InAlP₂ (P3m1)
functional: DFT (PBEsol)
transverse acoustic velocity vT in polycrystalline form: 3.158 km/s
Debye temperature (elastic): 369.8 K

B2 AlRh (Pm-3m)
functional: r2SCAN meta-GGA
transverse acoustic velocity vT in polycrystalline form: 3.599 km/s
Debye temperature (elastic): 505.7 K

GaAlP₂ (P4̄m2)
functional: optB88-vdW
transverse acoustic velocity vT in polycrystalline form: 3.979 km/s
Debye temperature (elastic): 476.9 K

B₃NP₂ (P3m1)
functional: DFT (PBE)
transverse acoustic velocity vT in polycrystalline form: 6.896 km/s
Debye temperature (elastic): 1056 K

Al₃PAsSb (P3m1)
functional: DFT (PBEsol)
transverse acoustic velocity vT in polycrystalline form: 3.200 km/s
Debye temperature (elastic): 367.4 K

GeSi13 (R3)
functional: GFN1-xTB (tight binding)
transverse acoustic velocity vT in polycrystalline form: 4.421 km/s
Debye temperature (elastic): 521.2 K

TiMoN (P2₁/c)
functional: PET-OMAD-S (machine-learned potential)
transverse acoustic velocity vT in polycrystalline form: 3.511 km/s
Debye temperature (elastic): 512.8 K

Ga₅P₄As (R3m)
functional: DFT (PBEsol)
transverse acoustic velocity vT in polycrystalline form: 3.398 km/s
Debye temperature (elastic): 409.3 K

CuAu-I ordered InGaAs2 (P-4m2)
functional: PET-OMat-S (machine-learned potential)
transverse acoustic velocity vT in polycrystalline form: 2.358 km/s
Debye temperature (elastic): 261.2 K

ZrW (Cmmm)
functional: RPBE
transverse acoustic velocity vT in polycrystalline form: 2.001 km/s
Debye temperature (elastic): 251.9 K

MgCr2O4 (I41/amd)
functional: r2SCAN meta-GGA
transverse acoustic velocity vT in polycrystalline form: 4.134 km/s
Debye temperature (elastic): 633.2 K

PbGeSi₄N₈ (Pm)
functional: DFT (PBE)
transverse acoustic velocity vT in polycrystalline form: 3.823 km/s
Debye temperature (elastic): 553.5 K